Calculations on monoclinic Sc2InGa4AlAs8 (#6) with LDA (remark: doubtful: it includes the strain energy of another functional's geometry) yield a ΔE_mix vs. Pm In3Ga4AlAs8 and Pm Sc3Ga4AlAs8 of 7.641 meV per atom.